DFT results

Task: estimate the GGA-PBEsol result for a Mg$_{3}$Gd$_{2}$Ni$_{2}$(110) slab (Cmmm, No. 65) (7.6 Å film).
Answer: net spin moment 2.1 Bohr magnetons per atom

Task: estimate the r²SCAN result for a slab model of the (110) surface of MnAl$_{4}$ (about 9 Å thick ({210} on the underlying cubic axes)).
Answer: net spin moment 0.6 Bohr magnetons per atom